Computed values

ordered Ga0.8In0.2Sb (Imm2, orthorhombic) was studied in PET-OMAD-S (machine-learned potential), where its Hill shear modulus equals 24.37 GPa, its polycrystalline Young's modulus (Hill) equals 62.14 GPa, its νH equals 0.275, its empirical Vickers hardness estimate equals 3.680 GPa, its longitudinal sound speed in the polycrystalline material equals 3.740 km s⁻¹ and its polycrystalline transverse sound velocity equals 2.084 km s⁻¹. Within PET-MAD-S 1.6 (machine-learned potential), CsTlGeCl5Br (Imm2) is found to have a Hill shear modulus of 7.04 GPa, a polycrystalline Young's modulus (Hill) of 18.22 GPa, a νH of 0.294, a longitudinal sound speed in the polycrystalline material of 2.392 km s⁻¹, a polycrystalline transverse sound velocity of 1.291 km s⁻¹ and a θD^el of 139.4 K. Within MACE-MPA-0 (machine-learned potential), WPd4 (I4/m, tetragonal) is found to have a Hill shear modulus of 84.99 GPa, a polycrystalline Young's modulus (Hill) of 225.0 GPa, an elastic constant C11 of 296.4 GPa, an elastic constant C12 of 148.9 GPa, an elastic constant C13 of 187.2 GPa and an elastic constant C33 of 278.4 GPa. CaSrGaSi (Amm2, orthorhombic) was studied in PET-MAD-S 1.6 (machine-learned potential), where its Hill shear modulus equals 30.39 GPa, its polycrystalline Young's modulus (Hill) equals 73.07 GPa, its νH equals 0.202, its longitudinal sound speed in the polycrystalline material equals 4.870 km s⁻¹, its polycrystalline transverse sound velocity equals 2.976 km s⁻¹ and its θD^el equals 325.0 K. Within SevenNet-l3i5 (machine-learned potential), LaRu2Si2N (I4/mmm, tetragonal) is found to have a Hill shear modulus of 39.53 GPa, a polycrystalline Young's modulus (Hill) of 109.5 GPa, an elastic constant C11 of 193.9 GPa, an elastic constant C12 of 143.6 GPa, an elastic constant C13 of 130.4 GPa and an elastic constant C33 of 230.7 GPa. Within PET-MAD-S 1.6 (machine-learned potential), ordered Ca2N2Se0.5S0.5 (C2, monoclinic) is found to have a Hill shear modulus of 30.62 GPa, a polycrystalline Young's modulus (Hill) of 77.28 GPa, a max. Γ phonon freq. (computed cell) of 1610 1/cm, a Ca2N2S–Ca2N2Se mixing energy (C2/c endmembers as reference) of 1.999 meV/atom, a νH of 0.262 and a longitudinal sound speed in the polycrystalline material of 5.633 km s⁻¹. Within DFT-r2SCAN, ordered In0.2Ga0.8P0.4Sb0.6 (I-4m2, tetragonal) is found to have a Hill shear modulus of 36.31 GPa, a polycrystalline Young's modulus (Hill) of 90.97 GPa, an elastic constant C11 of 118.8 GPa, an elastic constant C12 of 21.81 GPa and an elastic constant C13 of 43.56 GPa. Within PET-OMAD-S (machine-learned potential), Ba2HfTiRh2As4 (C222) is found to have a Hill shear modulus of 26.08 GPa, a polycrystalline Young's modulus (Hill) of 69.38 GPa, a νH of 0.330, a longitudinal sound speed in the polycrystalline material of 3.683 km s⁻¹, a polycrystalline transverse sound velocity of 1.854 km s⁻¹ and a θD^el of 220.8 K. TaNb2Au6 (R-3m, rhombohedral) was studied in PET-MAD-S 1.6 (machine-learned potential), where its Hill shear modulus equals 56.05 GPa, its polycrystalline Young's modulus (Hill) equals 151.7 GPa, its max. Γ phonon freq. (computed cell) equals 182.9 1/cm, its NbAu2–TaAu2 mixing energy (P6/mmm endmembers as reference) equals 0.553 meV/atom, its νH equals 0.353 and its longitudinal sound speed in the polycrystalline material equals 3.853 km s⁻¹. BaMgGa3 (I-4m2) was studied in PET-MAD-S 1.6 (machine-learned potential), where its Hill shear modulus equals 33.40 GPa, its polycrystalline Young's modulus (Hill) equals 79.69 GPa, its elastic constant C11 equals 82.01 GPa, its elastic constant C12 equals 22.60 GPa, its elastic constant C13 equals 27.20 GPa and its elastic constant C33 equals 71.46 GPa. In the lab, PbZr0.5Ti0.5O3 (alloy) shows a shear modulus of 30 GPa (ceramic, sample possibly porous). ordered PbZr0.5Ti0.5O3 (Pm, monoclinic) was studied in DFT-PBEsol, where its Hill shear modulus equals 26.10 GPa, its polycrystalline Young's modulus (Hill) equals 63.85 GPa, its max. Γ phonon freq. (computed cell) equals 776.6 1/cm, its νH equals 0.223, its longitudinal sound speed in the polycrystalline material equals 3.315 km s⁻¹ and its polycrystalline transverse sound velocity equals 1.978 km s⁻¹. BeLi2Cl4 (I-42m, tetragonal) was studied in DFT-PBEsol, where its Hill shear modulus equals 6.93 GPa, its polycrystalline Young's modulus (Hill) equals 18.38 GPa, its elastic constant C11 equals 23.18 GPa, its elastic constant C12 equals 11.30 GPa and its elastic constant C13 equals 16.88 GPa. Within PET-OMat-S (machine-learned potential), ordered MgS0.2Te0.8 (R3m, rhombohedral) is found to have a Hill shear modulus of 12.19 GPa, a polycrystalline Young's modulus (Hill) of 32.85 GPa, an elastic constant C11 of 54.49 GPa, an elastic constant C12 of 27.51 GPa, an elastic constant C13 of 23.68 GPa and an elastic constant C33 of 64.33 GPa. Within MACE-MPA-0 (machine-learned potential), Rh2NiAl (P4/mmm) is found to have a Hill shear modulus of 78.93 GPa, a polycrystalline Young's modulus (Hill) of 209.6 GPa, an elastic constant C11 of 336.9 GPa, an elastic constant C12 of 86.88 GPa, an elastic constant C13 of 177.7 GPa and an elastic constant C33 of 267.2 GPa. Within SevenNet-l3i5 (machine-learned potential), ScCuSnS3 (P2_1/m, monoclinic) is found to have a Hill shear modulus of 21.06 GPa, a polycrystalline Young's modulus (Hill) of 54.28 GPa, a νH of 0.289, a longitudinal sound speed in the polycrystalline material of 3.976 km s⁻¹, a polycrystalline transverse sound velocity of 2.167 km s⁻¹ and a θD^el of 265.3 K. IrCu (R-3m, rhombohedral) was studied in PET-OMAD-S (machine-learned potential), where its Hill shear modulus equals 111.0 GPa, its polycrystalline Young's modulus (Hill) equals 291.4 GPa, its elastic constant C11 equals 471.6 GPa, its elastic constant C12 equals 203.2 GPa, its elastic constant C13 equals 146.9 GPa and its elastic constant C33 equals 407.9 GPa.